DFT results

## SrSnO2 [Pmmn]
DFT (PBEsol) results
volume per atom: 20.4 Å³ per atom

## TlSe-type GaInSe₂ [I4/mcm]
hybrid DFT (HSE06) results
volume per atom: 25.9 Å³ per atom

## intermetallic TiNb₃ [Fm3̄m]
DFT (r2SCAN) results
volume per atom: 17.7 Å³ per atom

## LaNiPdAs2 [I-4m2]
DFT (r2SCAN) results
volume per atom: 18.5 Å³ per atom